formula & space group & case & method & remark & result \\
\hline
Ge-H bond cleavage in Ge(SiH$_3$)$_2$(OH)-H (SiGe cluster model) by aqueous OH⁻ & - & extra explicit waters: 3, etchant: 1 M, mechanism: associative & ωB97M-V/C-PCM//B3LYP-D4 & this method missed its lab check; the change with temperature is unreliable; rough, as its top isn't a saddle; ωB97M-V's barriers for Ge and SiGe are far above those from measured etch rates & log10 of the Eyring rate per bond in s⁻¹ (80 °C, 1 mol/L of etchant) -2.1 \\
hydroxylated m-HfO$_2$($\bar{1}$11) (2.3 terminal OH nm⁻², 2.3 bridging OH nm⁻²) & - & reaction O-H* + O-Hf(C5H5)(NMe2)2* → (O)2Hf(C5H5)(NMe2)* + HNMe2 (later ligand exchange; following O-H* + HfCp(NMe2)3 → O-Hf(C5H5)(NMe2)2* + HNMe2; the grafted Hf is bonded to two O of the surface), lateral cell area of 1.31 nm² & RPBE//r²SCAN+rVV10 & r2SCAN+rVV10 missed its lab check on barriers; a higher saddle may lie on the way & activation barrier 0.36 eV; reverse barrier (from the adsorbed products) 0.54 eV; overall barrier (largest rise from any state to a later one, desorption included) 0.36 eV \\
TiN(111), with a full layer of O in the places of the next N, and H on one O in three & - & reaction OH* + Hacac → acac* + H2O (Hacac = acetylacetone (enol)), 0.93 nm² cell, gas at 10 Pa & transition-state theory on optB88-vdW//r²SCAN+rVV10 & r2SCAN+rVV10 missed its lab check on sticking probabilities; a higher saddle may lie on the way & log10 of the net rate per site in s⁻¹, ignoring competing reactions (150 °C) -23.6; log10 of the net rate per site in s⁻¹, ignoring competing reactions (250 °C) -19.2; log10 of the net rate per site in s⁻¹, ignoring competing reactions (350 °C) -16.2; log10 of the net rate per site in s⁻¹, ignoring competing reactions (450 °C) -14.0 \\
S-adsorbed NiAl(110) (θ = 1.1 S/nm², initially adsorbate-free surface) & - & A = 0.92 nm² per surface cell & r²SCAN+rVV10 & from a provisional projection & mean ICOHP of the intact back bonds to Al before the modification (surface Ni bonded to 1 S of the added atoms) -1.56 eV; mean ICOHP of the intact back bonds to Al after the modification (surface Ni bonded to 1 S of the added atoms) -1.38 eV \\
gas-phase dissociation ZnCl2(NMe3) → ZnCl2 + NMe3 & - & - & PBE0-D3(BJ)//ωB97X-D3(BJ) & not checked against measurements & bond dissociation energy at 0 K 1.05 eV \\
dissociation of adsorbed Al(CH$_3$)$_3$Cl into Al(CH$_3$)$_3$* and Cl* on Al-terminated θ-CuAl$_2$(001) & - & - & harmonic transition-state theory on rev-vdW-DF2 & this method missed its lab check on barriers; no saddle, as the path falls straight to the products & log10 of the forward rate constant in s⁻¹ (200 °C) 8.4; log10 of the forward rate constant in s⁻¹ (300 °C) 8.7; log10 of the forward rate constant in s⁻¹ (400 °C) 9.0; log10 of the backward rate constant in s⁻¹ (300 °C, per site at unit coverages) 7.1 \\
iridium monosilicide & Pnma & Si-rich by 0.2 at.% & r²SCAN + transition-state theory with r²SCAN vibrations & this method missed its lab check on diffusion in compounds; the perfect crystal would probably distort at 0 K; a lower path may exist; the crystal distorts easily, so it may depend on the cell; may not be converged with the cell's size & Arrhenius activation energy at 300 °C of the net-transport (not tracer) diffusivity of Si (along a) 2.69 eV; log10 of the net-transport (not tracer) diffusivity of Si in cm²/s at 100 °C (along a) -38.1; log10 of the net-transport (not tracer) diffusivity of Si in cm²/s at 300 °C (along a) -25.4; log10 of the net-transport (not tracer) diffusivity of Si in cm²/s at 400 °C (along a) -21.9; prefactor of the net-transport (not tracer) diffusivity of Si (along a) 0.02 cm²/s; activation volume of the net-transport (not tracer) diffusivity of Si (along a) 0.31 atomic volumes \\
YPdAl & Pnma & r2SCAN structure, axes b < a < c & r²SCAN + SOC + Boltzmann transport with a constant mean free path & not checked against measurements & transverse orbital magnetoresistance Δρ/ρ (averaged over three axes, with field times mean free path at 100 T nm) 3.0 %; transverse orbital magnetoresistance Δρ/ρ (averaged over three axes, with field times mean free path at 1000 T nm) 49 %; longitudinal orbital magnetoresistance Δρ/ρ (averaged over three axes, with field times mean free path at 100 T nm) 0.68 %; longitudinal orbital magnetoresistance Δρ/ρ (averaged over three axes, with field times mean free path at 1000 T nm) 10 % \\